DFT results

When orthorhombic PtCaH₄ (space group No. 71) is calculated with OFR2, the effective mass of electrons is 0.25 mₑ. We ran r2SCAN on rhombohedral CrSbF₆ (space group No. 148) and found that its effective mass of electrons is 1.02 mₑ. When tetragonal AgCsS (space group No. 129) is calculated with TASK, the effective mass of electrons is 0.36 mₑ. When Ga2Si2O7 (space group Fd-3m) is calculated with PBEsol, the effective mass of electrons is 0.27 mₑ. When Sn2Ge2STe2Se (space group Pm) is calculated with rVV10, the effective mass of electrons is 0.24 mₑ. We ran r2SCAN on tetragonal Hg₄SnSe₅ (space group No. 82) and found that its effective mass of electrons is 1.02 mₑ. When tetragonal PtBa₂Se (space group No. 123) is calculated with PBEsol (remark: doubtful: two programs disagree under PBEsol), the effective mass of electrons is 0.28 mₑ. When monoclinic CdPb₂S₂Se (space group No. 8) is calculated with SCAN, the effective mass of electrons is 0.26 mₑ. We ran LDA on cubic VGaBa₂O₆ (space group No. 225) and found that its effective mass of electrons is 1.49 mₑ. When tetragonal Ca₃AsBrCl₂ (space group No. 123) is calculated with LDA, the effective mass of electrons is 0.39 mₑ. We ran LDA on orthorhombic SnCd₂Cs₄Si (space group No. 38) (remark: doubtful: the gap is so narrow that the bands may be inverted) and found that its effective mass of electrons is 0.35 mₑ. We ran PBEsol on monoclinic HgZn₂CdSeTe₃ (space group No. 8) (remark: doubtful: the gap is so narrow that the bands may be inverted) and found that its effective mass of electrons is 0.03 mₑ. When rhombohedral Ag₃Rb₂KSb₂ (space group No. 166) is calculated with PBEsol, the effective mass of electrons is 0.31 mₑ. We ran TASK on Rb2TeO4 (space group I4/mmm) (remark: doubtful) and found that its effective mass of electrons is 0.91 mₑ. We ran PBEsol on tetragonal AlGaSrTe₄ (space group No. 125) and found that its effective mass of electrons is 0.23 mₑ. We ran TASK on CaSiP2 (space group I-42d) and found that its effective mass of electrons is 0.62 mₑ. When tetragonal HgCs₂GeSe₄ (space group No. 121) is calculated with HSE06, the effective mass of electrons is 0.28 mₑ. We ran r2SCAN+D3(BJ) on Bi4Se4IBr3 (space group Cm) and found that its effective mass of electrons is 0.28 mₑ. We ran LDA on triclinic ZnCuAgSiTeSe₃ (space group No. 1) and found that its effective mass of electrons is 0.08 mₑ. When monoclinic Ga₄InAs₄Sb (space group No. 8) is calculated with r2SCAN, the effective mass of electrons is 0.03 mₑ. When trigonal GaIn₅P₄As₂ (space group No. 156) is calculated with r2SCAN+rVV10, the effective mass of electrons is 0.07 mₑ. When orthorhombic Al₅P₄As (space group No. 44) is calculated with r2SCAN (remark: doubtful), the effective mass of electrons is 0.32 mₑ. When monoclinic Au₂AgLiNa₂C₆ (space group No. 5) is calculated with HSE06 (remark: doubtful), the effective mass of electrons is 0.36 mₑ. When cubic OsLaNaH₆ (space group No. 216) is calculated with r2SCAN, the effective mass of electrons is 0.81 mₑ. We ran PBEsol on monoclinic Cd₂MgAsClI₂ (space group No. 6) and found that its effective mass of electrons is 0.20 mₑ. We ran r2SCAN on ScGa4AlN6 (space group P3m1) and found that its effective mass of electrons is 0.22 mₑ. We ran BEEF-vdW on HfZrRh2As2 (space group P-4m2) and found that its effective mass of electrons is 0.28 mₑ. When rhombohedral Ga₂Al₄Sb₅As (space group No. 146) is calculated with r2SCAN, the effective mass of electrons is 0.16 mₑ. When triclinic In₂HgSeTe₃ (space group No. 1) is calculated with vdW-DF-cx, the effective mass of electrons is 0.06 mₑ. When In3Al4As7 (space group R3m) is calculated with SOGGA11, the effective mass of electrons is 0.30 mₑ. We ran AM05 on tetragonal Al₂MgGeN₄ (space group No. 82) and found that its effective mass of electrons is 0.25 mₑ. We ran WC on rhombohedral Al₄SiGe₃O₁₄ (space group No. 166) and found that its effective mass of electrons is 0.31 mₑ.